Simulation summary

In2SnGeO7 in Cm, #8; vdW-DF3-opt2 (remark: doubtful: it includes the strain energy of another functional's geometry); In2Ge2O7–In2Sn2O7 mixing energy (C2/m endmembers as reference) -8.294 meV/atom